## CuGeTe₂ in No. 122, type: NaFeO2
the RPA on a second structure type (on r2SCAN's orbitals) results
RPA total energy of the α-NaFeO₂-type polymorph relative to this structure: -63 meV per atom
unsigned energy difference vs. the polymorph isostructural with α-NaFeO₂ (RPA): 63 meV per atom